{"compound": "Nb2Pd2Pt", "space_group": "Cmcm", "method": "r²SCAN", "mean Pd–neighbor distance (12 nearest neighbors) [angstrom]": 2.835}
{"compound": "Co2Mn4Pd3", "space_group": "C2/m", "method": "PBEsol", "mean Pd–neighbor distance (12 nearest neighbors) [angstrom]": 2.670}
{"compound": "FeMn2Ni6Pd2Pt", "space_group": "P1", "method": "r²SCAN", "mean Pd–neighbor distance (12 nearest neighbors) [angstrom]": 2.614}
{"compound": "VFe2Pd4Pt2", "space_group": "C2/m", "method": "r²SCAN", "remark": "doubtful", "mean Pd–neighbor distance (12 nearest neighbors) [angstrom]": 2.751, "mean Pt–neighbor distance (12 nearest neighbors) [angstrom]": 2.754}
{"compound": "FeMn2Ni4Pd4Pt", "space_group": "P1", "method": "r²SCAN", "mean Pd–neighbor distance (12 nearest neighbors) [angstrom]": 2.663}
{"compound": "Cu3Pd3TiY", "space_group": "Pm", "method": "r²SCAN", "mean Pd–neighbor distance (12 nearest neighbors) [angstrom]": 2.779, "mean Cu–neighbor distance (12 nearest neighbors) [angstrom]": 2.792}
{"compound": "PdPt3Ti4", "space_group": "Fmm2", "method": "r²SCAN", "mean Pd–neighbor distance (12 nearest neighbors) [angstrom]": 2.797}
{"compound": "Pd5Pt3Zn3", "space_group": "Cm", "method": "r²SCAN", "mean Pd–neighbor distance (12 nearest neighbors) [angstrom]": 2.751, "mean Pt–neighbor distance (12 nearest neighbors) [angstrom]": 2.750}